Computed values

crystal; system; theory; shortest Pb-Br distance [Å]
gaseous PbBr3⁺; singlet, rearranged, cation of: lead tribromide; ωB97X-D3(BJ); 2.497